Computed values

Ca₃Pb₆BiSb₂ [C2/m, monoclinic]; DFT-PBEsol; bulk modulus B: 47 GPa
Ta6Cr2MoCo3 [Immm]; DFT-PBEsol; bulk modulus B: 237 GPa
ordered AlP₀.₂₅As₀.₇₅ [Pm, monoclinic]; DFT-PBEsol; bulk modulus B: 76 GPa
CdB₂SiO₆ [R3̄, rhombohedral]; revPBE0; bulk modulus B: 165 GPa
Cs₂AuI [Fm3̄m, cubic]; SevenNet-l3i5 (machine-learned potential); bulk modulus B: 11 GPa
CuAuSn [F4̄3m, cubic]; DFT (r2SCAN); bulk modulus B: 100 GPa
HfMoCu [P4/nmm, tetragonal]; DFT-PBEsol; bulk modulus B: 180 GPa
Zn₂Cd₃S₂Te₃ [Imm2, orthorhombic]; PET-MAD-S 1.6 (machine-learned potential); bulk modulus B: 48 GPa
ordered Rb₀.₈Cs₀.₂H [R3̄m, rhombohedral]; optB88-vdW; bulk modulus B: 16 GPa
Mo6PtAg [Pm-3]; EAM (force field); bulk modulus B: 237 GPa
Mo2SSe2Te [Pm]; DFT (LDA); bulk modulus B: 56 GPa
Sc₃AlIr₄ [Im3̄m, cubic]; PET-OMAD-S (machine-learned potential); bulk modulus B: 182 GPa